Computed values

r²SCAN run on Ta2N (ditantalum nitride) (P-31m, trigonal), S bound to the N vacancy, most stable of the nonequivalent N vacancy sites, S neighboring 6 Ta (remark: not checked against measurements; the lowest interstitial has a host atom off its site, which may take a high barrier to reach; in the undisturbed crystal it would dissolve less, bind to vacancies more strongly and perhaps move faster) finished: binding energy of interstitial S to the vacancy (positive if they attract, without zero-point energy) = 2.66 eV, binding energy of interstitial S to the vacancy (positive if they attract, with zero-point energy) = 2.66 eV